zinc-blende InAs (F-43m), H on As's site, with the pure elements as reservoirs | rev-vdW-DF2 with HSE06 band edges (remark: a lower state may be missing; not checked against measurements) | formation energy for E_F in the middle of the band gap: 2.10 eV | favoured charge state with the Fermi energy at the middle of the band gap: 2 e
Al3 N4 Y1 (Cm), Fe at the Y position (Fe_{Y}), ordered alloy, chemical potentials referenced to the elemental phases | rev-vdW-DF2 with HSE06 band edges (remark: not checked against measurements) | formation energy for E_F in the middle of the band gap: 2.23 eV | favoured charge state with the Fermi energy at the middle of the band gap: 0.00 e